Computed values

| Crystal | Symmetry | Case | experiment | Method | Remark | Result |
|---|---|---|---|---|---|---|
| HgZn2SSe2 | Cm | - | - | PBEsol | - | volume 23 Å³ per atom |
| MnPd2PtO6 | Cmmm | -0.75% equibiaxial strain in (001) | - | HSE06 | doubtful | calculated band gap 0.4 eV |
| Cu4MnSe4 | I-42m | P = 8 GPa | - | PBEsol | - | density of states within about 0.2 eV of the Fermi level 0.313 states/eV per atom; spin polarisation near the Fermi level 93.91 %; largest spin moment on one atom 3.067 μB |
| AlB2P2As | I-4m2 | -1.5% equibiaxial strain in (100) | - | r2SCAN | - | lattice constant c 14.98 Å; density 3.483 g/cm³; mean distance to the nearest neighbour 2.071 Å; shortest distance from Al to its first shell of neighbours 2.280 Å; longest distance from Al to its first shell of neighbours 2.291 Å; strain normal to the (100) plane 0.621 % |
| LaAuSn | P63mc | +2% equibiaxial strain in (0001) | - | r2SCAN | doubtful: the average over energy may be far from the value at the Fermi level itself, and can even change the other way | density of states within about 0.2 eV of the Fermi level 0.211 states/eV per atom |
| Nb4B2SnSb | P-6m2 | - | - | HSE06 | doubtful: it includes the strain energy of another functional's geometry | energy of formation -0.6 eV per atom |
| ordered HgSe0.5S0.5 | Cmmm | - | - | HSE06 | - | calculated band gap 0.2 eV |
| Cd2LaZn3 | P6/mmm | - | - | PET-OMat-S (machine-learned potential) | - | elastic constant C44 31.89 GPa; Poisson's ratio (Hill average) 0.297; longitudinal speed of sound in a polycrystal 3.637 km/s; transverse speed of sound in a polycrystal 1.956 km/s; elastic Debye temperature 235.0 K |
| GeSi10C | P3m1 | -1% equibiaxial strain in (0001) | - | AM05 | - | energy relative to the unstrained cell 2.438 meV/atom; mean in-plane stress, positive in tension -2.051 GPa |
| SiPtO4 | P2/m | - | - | PBEsol | - | mean distance from the Si site to its 6 nearest neighbours 1.810 Å |
| BeCdSeTe | Pmm2 | - | - | r2SCAN | - | density 5.355 g/cm³; mean distance to the nearest neighbour 2.446 Å; mean distance from Be to its 4 nearest neighbours 2.401 Å; mean distance from Cd to its 4 nearest neighbours 2.716 Å |
| rhombohedral lanthanum ferrite | R-3c | - | LaFeO3 (orthorhombic perovskite, Pnma): saturation moment per atom 0.0088 μB (single crystal, in a saturating field, weak ferromagnetic moment of canted antiferromagnet, bulk) | LDA | - | net moment 0.6 μB per atom |